Computed values

[r2SCAN+rVV10] a free-standing (101) film of 8 cation layers cut from polar orthorhombic (Pca21) Hf0.5Zr0.5O2, polar axis c, Hf and Zr in alternate planes, at -3% biaxial strain, bare (remark: not checked against measurements; includes the effect of the field from its faces' net charge; it may have no barrier to the lower form; only metastable): slab excess energy over the equally strained bulk, divided by the combined area of both faces = 2.266 J m⁻², energy difference ΔE relative to the undeformed monoclinic (P21/c) bulk crystal = 730.3 meV per cation, E − E_min (E_min: lowest energy found for this film) = 46 meV per cation
[PBEsol] antipolar orthorhombic (Pbca) HfO2 doped with 12.5 cat.% Al, charge-compensated by oxygen vacancies on 3.12% of the O sites, epitaxial constraint: polar phase (111), biaxial strain 0%, orientation of lowest energy for this phase, 1 SQS, Hf28Al4O62 (remark: not checked against measurements; a more distorted form of the stress-free polar phase is lower): energy difference from the polar Pca2_1 film, E − E_film(Pca2_1) = 3.3 meV per formula unit